Calculated properties

HfFeZn11 (space group No. 12) by DFT (r2SCAN) => product of resistivity and electron mean free path along the least favourable axis 34.1 ×10⁻¹⁶ Ω m²
ThAg2 (space group No. 191) by DFT (r2SCAN) => product of resistivity and electron mean free path along the least favourable axis 18.0 ×10⁻¹⁶ Ω m²
Zr3Ti (space group No. 59) by DFT (r2SCAN) => product of resistivity and electron mean free path along the least favourable axis 18.6 ×10⁻¹⁶ Ω m²
Sc6Mn2Ga (space group Immm) by DFT (r2SCAN) => product of resistivity and electron mean free path along the least favourable axis 48.4 ×10⁻¹⁶ Ω m², degree of spin polarization of the current 23 %
Ti2Ni2Cu2InAl (space group P-4m2) by DFT (r2SCAN) => product of resistivity and electron mean free path along the least favourable axis 18.6 ×10⁻¹⁶ Ω m²
NiCu2Sn4 (space group C2/m) by DFT (r2SCAN) => product of resistivity and electron mean free path along the least favourable axis 14.1 ×10⁻¹⁶ Ω m²
MoCrIr6 (space group No. 123) by DFT (r2SCAN) => product of resistivity and electron mean free path along the least favourable axis 8.73 ×10⁻¹⁶ Ω m², degree of spin polarization of the current 21 %
Ti2Rh4Zn3 (space group P-3m1) by DFT (r2SCAN) => product of resistivity and electron mean free path along the least favourable axis 18.9 ×10⁻¹⁶ Ω m²